formula, space group, system, functional, remark, result
"NH2/NH-terminated β-Si3N4(0001) (6.0 and 6.0 nm⁻², respectively)", -, "etch step (*N)2(*NH)SiF + CH2F2(g) → (*N)2SiF2 + *NH(CH2F) (CH2F2 breaking the Si-N back bond (to *NH)), 1.50 nm² surface cell", ωB97M-V//r²SCAN+rVV10, r2SCAN+rVV10 missed its lab check on barriers, activation barrier (from the adsorbed state) 4.10 eV; transition-state energy (relative to the separated reactants) 3.81 eV; overall barrier (largest rise from any state to a later one) 4.10 eV
amorphous InGaZnO4, -, "Zn atom (neighbours O at 1.97, 2.09, 2.13 and 2.16 Å; H at 1.65 Å; nearest metal Zn at 3.03 Å; 1.65 Å from the defect) at an O vacancy holding one H (charge +1; as H on metal; the missing O was bonded to 2 Ga and 1 Zn; nearest metals Zn at 2.2 Å, Ga at 2.2 Å, Ga at 2.4 Å, Zn at 2.8 Å and Ga at 3.2 Å)", LAK ΔSCF on r²SCAN geometries, "not checked against measurements; a learned potential made the glass; without the cell's charged background, about 0.2 eV higher per unit of positive charge", core-level Zn 2p binding-energy shift (relative to its element's mean in the defect-free film) -0.09 eV
"hydroxylated monoclinic HfO2(-111), with 2.3 terminal OH and 2.3 bridging OH per nm²", -, "Br atom (in Br3Hf; bonded to Hf, and to Hf of the surface; Br-Hf 2.75 Å, Br-surface Hf 2.88 Å) of the adsorbed product of the step O-H* + HfBr4 → O-HfBr3* + HBr, coverage 0.76 per nm²", r²SCAN ΔSCF on r²SCAN+rVV10 geometries, not checked against measurements; the product may have lower forms, core-level Br 3d5/2 binding-energy shift (relative to Br bonded to Hf in gaseous HfBr4) -2.46 eV; initial-state part of the Br 3d5/2 shift (relative to Br bonded to Hf in gaseous HfBr4) -1.35 eV; final-state (screening) part of the Br 3d5/2 shift (relative to Br bonded to Hf in gaseous HfBr4) -1.11 eV
copper, No. 225, substitutional palladium impurity, r²SCAN, -, relaxation volume (216-site supercell) 4.3 Å³; distance from the defect atom to the nearest Cu atom 2.57 Å; Bader charge of the Pd defect atom -0.42 e
gaseous ScCl2Br⁺, -, "doublet, cation of: bromodichloroscandium", ωB97X-D3(BJ), -, zero-point energy 0.092 eV
alpha-quartz SiO2, P3221, "B on Si's site next to N on O's site, charge 0, spin 1, about C1 symmetry, nucleus: N with 1 B at 1.63 Å and 1 Si at 1.78 Å, part of the defect and with the most spin", HSE, "the ground state is unsure; HSE06, which gave the structure, may spread the hole too far", isotropic ¹⁴N hyperfine coupling a 24.8 MHz; axial ¹⁴N hyperfine coupling b (A∥ = a + 2b) -21.9 MHz; quadrupole coupling eQVzz/h of ¹⁴N -4.24 MHz; field-gradient asymmetry η 0.05; net spin on the atom (in its Voronoi cell) 1.746 electrons; net s spin on the atom (in its PAW sphere) 0.040 electrons
bare TiN(100), -, "ordered monolayer of the thiol C4H10S (R-SH → RS* + ½ H2, R = butyl), 3.74 molecules per nm², 1 per cell", r²SCAN+rVV10 on rev-vdW-DF2 geometries, this kind of calculation missed its lab check; such changes were mostly too negative, change in work function on coating 1.05 eV
N_O in amorphous In-Ga-Zn-O (In:Ga:Zn = 1:2:1), -, "at an O site with original Ga–O bond lengths of 1.88, 1.93 and 1.98 Å", r²SCAN, "a learned potential made the glass; not checked against measurements, and a related check on crystals missed; one site in one model; includes a lasting rearrangement of the glass", "reaction energy of filling the O vacancy (negative if favourable) (from ½N2, charge 0 when empty and -1 when filled, Fermi level at the conduction band minimum) -0.40 eV; reaction energy of filling the O vacancy (negative if favourable) (from ½N2, charge +2 when empty and -1 when filled, Fermi level at the conduction band minimum) 0.48 eV"
the third transition state in the aqueous cleavage of the Si-O bond of Si(OH)2F-OSiH3 (a cluster model of SiO2) by H2SO4, -, "3 further explicit waters, etchant at 1 mol/L, its parts already together, associative path; at this point: Si-O breaks", ωB97M-V/SMD//B3LYP-D4, -, Si-O Wiberg bond order (bond to the leaving group) 0.22; intrinsic atomic orbital charge on the central Si 1.96 e; intrinsic atomic orbital charge on the leaving O -0.86 e
Σ3 (112)[1-10] symmetric tilt grain boundary in rock-salt TiC, -, -, r²SCAN, not checked against measurements, grain boundary energy 2.003 J/m²; excess volume per area -0.01 Å
reaction Ru(cymene)(chd)* → Ru(cyclo[C(C(CH3)2)CHCHC(CH3)CHCH])(chd)* + H* on Ru(10-11), -, "chd: 1,3-cyclohexadiene, cymene: p-cymene", harmonic transition-state theory on RPBE//rev-vdW-DF2, -, "log10 of the backward rate constant in s⁻¹ (300 °C, per site at unit coverages) -6.6; log10 of the reaction probability per collision from the gas (300 °C) -16.1"
the reaction H2* → 2 H* on Mo(110) precovered with 2.9 (CH3)3CN per nm², -, 1.75 nm² cell, optB88-vdW//rev-vdW-DF2, the same calculation in rev-vdW-DF2 missed its lab check on clean surfaces' barriers, reverse activation barrier from the separately adsorbed products 1.21 eV; energy of the transition state relative to the gas-phase reactant -0.25 eV
"amorphous mixed oxide of indium, gallium and zinc in the atomic proportions 3:2:1", -, "In atom (bonded to 6 O and 1 H; to 6 O without the defect; 2.00 Å from the defect) at interstitial H (charge -1; as H on metal; nearest metals In at 1.7 Å, In at 2.0 Å, Ga at 2.6 Å, Ga at 2.7 Å and Ga at 3.5 Å)", r²SCAN, "not checked against measurements; a learned potential made the glass; usually not the lowest form at this charge; without the cell's charged background, about 0.2 eV higher per unit of positive charge; with the core hole its sign may differ", initial-state In 1s binding-energy shift (relative to its element's mean in the defect-free film) 0.44 eV; initial-state In 1s binding-energy shift (relative to the same atom without the defect) 0.19 eV
otherwise H-terminated Si(001)-2×1, -, "band of the umbrella of SiH3 bonded to Ge (one mode per cell) at the reacting site after the step SiH4(g) → SiH3* + H* (at the two atoms of one dimer (bare Ge and bare Ge)), cell area 2.4 nm²", rev-vdW-DF2, not checked against measurements; the product may have lower forms, "infrared intensity (per cell, field normal to the surface) 130 km/mol"
TiSi, Pnma, 0.2 at.% excess Si, PBEsol + transition-state theory with r²SCAN vibrations, the same calculation in r2SCAN missed its lab check on diffusion in compounds; leaves out a mechanism that could be faster; a lower path may exist, Arrhenius activation energy at 300 °C of the net-transport (not tracer) diffusivity of Ti (along a) 3.88 eV; log10 of the net-transport (not tracer) diffusivity of Ti in cm²/s at 100 °C (along a) -56.0; log10 of the net-transport (not tracer) diffusivity of Ti in cm²/s at 300 °C (along a) -37.8; log10 of the net-transport (not tracer) diffusivity of Ti in cm²/s at 400 °C (along a) -32.7
amorphous Al2O3 with 7.2 OH per nm², -, "reaction [C4H10O3P]* + Ru(tmm)(CO)3 → [C4H10O3P]Ru(tmm)(CO)2* + CO (Ru(tmm)(CO)3 = tricarbonyl(trimethylenemethane)ruthenium) at a full inhibitor layer of butylphosphonic acid (bound by BuPO3H2 + OH* → PC4H10O3* + H2O; 5.4 per nm²), less one molecule per cell,, 1.11 nm² cell", r²SCAN+rVV10, one patch of a glass that a learned potential made; the reference layer relaxed to a lower form; the slab has a lower form, reacting Ru-O distance at the transition state 2.85 Å; reacting Ru-C distance at the transition state 2.90 Å